First-principles data

compound & case & functional & mean net Bader charge of Mg [e] & mean net Bader charge of Hf [e] & mean net Bader charge of W [e] & mean net Bader charge of O [e] \\
\hline
magnesium and tungsten co-doped o-HfO2 (Pbcn), dopant contents 3.12% Mg and 3.12% W of cation sites & stress-free, one quasi-random Hf30MgWO64 cell & r²SCAN+rVV10 & 1.77 & 2.74 & 3.18 & -1.36 \\